Computed values

Q: What does LAK on r2SCAN geometries give for a Zn atom (bonded to 4 O; 3.73 Å from the defect) at an O vacancy holding one H (charge +1; as H on metal; the missing O was bonded to 2 In and 1 Ga; nearest metals Ga at 1.9 Å, In at 2.1 Å, In at 2.5 Å, Ga at 3.3 Å and In at 3.7 Å) in amorphous InGaZnO4 of low density (4.75 g/cm³) (remark: such values missed their lab check; a learned potential made the glass)?
A: The QCC C_Q for Zn-67 is -21.9 MHz.